First-principles data

crystal & case & theory & remark & result \\
\hline
fluorite CeO$_2$ & cerium-site calcium & r²SCAN & - & Bader charge of the Ca atom (defect charge +1) 1.59 e; Bader charge of the Ca atom (defect charge -2) 1.60 e \\
amorphous indium-gallium oxide (2:1 In:Ga) & O atom (bonded to 4 In; to 4 In and 1 Ga without the defect; 2.89 Å from the defect) at an O vacancy (charge 0; the missing O was bonded to 1 In and 2 Ga; nearest metals Ga at 1.7 Å, Ga at 2.0 Å, In at 2.4 Å, In at 2.9 Å and Ga at 3.7 Å) & LAK on r2SCAN geometries & such values missed their lab check; a learned potential made the glass; it may ionize in a larger cell & quadrupole coupling C_Q of ¹⁷O -1.84 MHz \\